C2N2S2Se (Pnma), pressure: 1 GPa by N12 → m_e* 0.77 m_0
MoO2Si (P3m1), pressure: 1 GPa by r²SCAN+rVV10 → mean atomic volume 11.3 Å^3/atom